formula; space group; theory; volumetric mass density [g/cm³]; energy above the lowest-energy combination of other phases [meV atom⁻¹]; E_coh per atom [eV/atom]; N(EF) [per eV per atom]
Ti2RuSi; No. 59; r2SCAN meta-GGA; 6.22; 183; 5.75; 0.66